Q: What does r2SCAN+rVV10 give for BaBi$_{2}$F$_{12}$ [No. 1]?
A: The electrons per atom (filled shells, F 2p) is 5.6 and the band centre from the valence band top (filled shells, F 2p) is -1.26 eV.

Q: What does HSE give for manganese orthotitanate (Mn$_{2}$TiO$_{4}$) [No. 95]?
A: The sizes of the largest moments within atomic spheres (Mn) is 4.20 μB.
Experimentally, Mn2TiO4 (P4322) has an ordered moment of 4.8 μB (α, for Mn, Mn II and Mn III sites, neutron diffraction).

Task: estimate the r2SCAN+rVV10 result for Pb$_{6}$Sb$_{2}$AsI$_{3}$ [No. 12].
Answer: formation energy -0.34 eV/atom

Q: What does r²SCAN give for chalcopyrite zinc silicon arsenide [No. 122]?
A: The electrons per atom (filled shells, Zn 3d) is 10, the band centre from the valence band top (filled shells, Zn 3d) is -6.98 eV, the electrons per atom (filled shells, Si 3p) is 2.4, the electrons per atom (filled shells, As 4s) is 1.6, the band centre from the valence band top (filled shells, As 4s) is -11.10 eV and the electrons per atom (filled shells, As 4p) is 4.0.

Task: estimate the r2SCAN+U result for Cs$_{2}$Co$_{2}$PaO$_{6}$ [No. 11].
Answer: net spin moment (with spin-orbit coupling) 0.99 μB per formula unit

Task: estimate the r2SCAN+rVV10 result for BaSr$_{2}$MnS$_{4}$ [No. 63].
Answer: magnetic moment 0.00 μB/atom

Task: estimate the r2SCAN shifted to the HSE06 gap+SOC result for PbMgIn$_{2}$Br$_{6}$ [No. 146].
Answer: refractive index at long wavelengths 2.16, electronic permittivity 4.66, refractive index at 589 nm 2.29, birefringence at long wavelengths 0.071, birefringence at 589 nm 0.086 and Abbe number 11

Task: estimate the r2SCAN+rVV10 result for SrInBi [No. 62].
Answer: sunlight absorbed by an opaque piece 55 %, daylight through a 10 nm film 22 %, width of hyperbolic range 0.00 eV and mean interband ε2 from 800 to 2500 nm 10